DFT results

Crystal, Symmetry, Case, Functional, Remark, Result
Pt2CuSn, P4/mmm, -, r2SCAN, -, magnetic moment 0.0 μB per atom
Sr2CrO5, C2/m, -, a test of r2SCAN+U's magnetic order (no splitting calculated), not an altermagnet, mean altermagnetic splitting in HSE06 0.000 eV
Mn2Se3, R-3, "double counting: fixed, bands: pbesol, kelvin: 600", "PBEsol+DMFT at 600 K with a fixed double counting, paramagnetic", -, paramagnet's gap by DMFT 0.0 eV; paramagnet's largest lasting local moment along one axis by DMFT 3.86 μB; largest instantaneous local moment along one axis by DMFT 3.99 μB
(101) MnFe2Ga3 surface, C2/m, -, r2SCAN, -, work function 4.6 eV
Sb2Te3, Pnma, -, r2SCAN+rVV10, -, magnetic moment 0.0 μB per atom
tetragonal barium magnesium disilicate, -, -, derived from diffusion Monte Carlo on cohesion (with LDA's fixed nodes) and from the RPA on formation and cohesion (on r2SCAN's orbitals), -, shortfall of the RPA's cohesive energy 0.25 eV per atom
Sr5Ti5O13, P4/m, "double counting: fixed, bands: r2scan, kelvin: 600", "r2SCAN+DMFT at 600 K with a fixed double counting, paramagnetic", -, "paramagnet's gap by DMFT 0.0 eV; mass enhancement by DMFT 1.39; electronic heat capacity coefficient γ by DMFT, per formula unit 45.2 mJ/(mol K²); paramagnet's largest lasting local moment along one axis by DMFT 0.25 μB; largest instantaneous local moment along one axis by DMFT 1.309 μB"
Ti6Al2N, I4/mmm, (110) surface, r2SCAN, -, surface energy 1.9 J/m²